First-principles data

Formula & Space group & Theory & Isotropic aggregate V_P [km s⁻¹] & Transverse wave speed c_T in a polycrystalline solid [km s⁻¹] & Debye temperature Θ_D from the average sound velocity [K] \\
\hline
VRuBi & No. 216 & PET-MAD-S 1.6 (machine-learned potential) & 4.236 & 1.351 & 170.6 \\
ordered Mg0.25Cd0.75O & No. 215 & PET-OMAD-S (machine-learned potential) & 4.842 & 1.981 & 270.7 \\